With transition-state theory on r²SCAN+rVV10, we obtain for the reaction OH* + triazole → C2H2N3* + H2O (triazole = 1,2,4-triazole) on OH-terminated amorphous SiO2 (4.1 OH nm⁻²) (1.45 nm² supercell, gas pressure 10 Pa) (remark: this method missed its lab check on sticking probabilities; one patch of a glass that a learned potential made; the slab has a lower form) a Arrhenius activation energy of the reaction from the adsorbed state (250 °C) of 1.39 eV, a log10 of the prefactor of the reaction from the adsorbed state in s⁻¹ (250 °C) of 11.4, a log10 of the rate constant of the reaction from the adsorbed state in s⁻¹ (250 °C) of -2.0, a log10 of the reverse rate constant in s⁻¹ (250 °C) of 7.0 and a log10 of the reaction probability per collision (250 °C) of -8.2.
Calculations on an O atom (of a hydroxyl; neighbours Ga at 1.98 Å (which has 5 O), In at 2.21 Å (5 O), In at 2.54 Å (6 O); H at 0.975 Å; 0.98 Å from the defect) at interstitial H (charge +1; as a hydroxyl; nearest metals Ga at 2.5 Å, In at 2.7 Å, In at 2.8 Å, Ga at 3.1 Å and In at 3.1 Å) in amorphous form of InGaZnO4 with r²SCAN ΔSCF (remark: a learned potential made the glass; without the cell's charged background, about 0.2 eV higher per unit of positive charge) yield a core-level O 1s binding-energy shift (relative to its element's mean in the defect-free film) of 1.95 eV.
With HSE06, we obtain for a Ti-for-Hf substitution paired with an O monovacancy in monoclinic HfO2 (P2_1/c) (charge -2, spin 1, on the O site with 4 Hf at a mean 2.20 Å, about C1 symmetry, nucleus: Hf with 7 O at 2.08 to 2.27 Å, 3.39 Å from the atom with the most spin) a net spin on the atom (in its Voronoi cell) of 0.006 electrons and a net d spin on the atom (in its PAW sphere) of 0.005 electrons.
With PBEsol, we obtain for the band of the rock of NH2 bonded to Si (4 modes per cell) at the reacting site before the step N-H* + HfCl4 → N-HfCl3* + HCl on Si(100)-(2×1), with one NH2 and one H on each dimer, and every NH2 on the same side of the row (1.2 nm² cell) (remark: not checked against measurements) an infrared intensity (per cell, field normal to the surface) of 0.4 km/mol.
With r2SCAN, we obtain for C at the Σ11 (113)[1-10] symmetric tilt grain boundary of fcc Cu (replacing the least crowded copper atom, one solute atom for every 0.85 nm²) (remark: this method missed its lab check; the solute relaxes over 1 Å off that site) a segregation energy from an interstitial site in bulk Cu (negative if bound) of 0.49 eV.
Calculations on IrI3 adsorbed on Si-terminated IrSi(011) (axes b < a < c) with rev-vdW-DF2 (remark: this method missed its lab check) yield an adsorption energy (negative if bound) of -5.32 eV and a formation energy (against Ir(s), HI(g) and H2(g)) of -3.34 eV.
Calculations on the Se + Mo system (two neutral atoms in free space) (μ < 0 if Mo is δ−, lowest-energy electronic solution found) with scalar-relativistic r²SCAN yield a dipole moment (0.7 Å apart) of -3.01 D, a dipole moment (0.8 Å apart) of -3.27 D, a dipole moment (0.9 Å apart) of -3.20 D, a dipole moment (1 Å apart) of -2.41 D, a dipole moment (1.1 Å apart) of -0.97 D and a dipole moment (1.2 Å apart) of -0.95 D.
With PBEsol on HSE06 geometries, we obtain for a Fe interstitial in beta-N4Si3 (q = +1, S = 3/2, approximately S6 symmetry) a net spin on all the Fe atoms of 2.88 electrons, a net spin on all the N atoms of 0.16 electrons and a net spin on all the Si atoms of -0.04 electrons.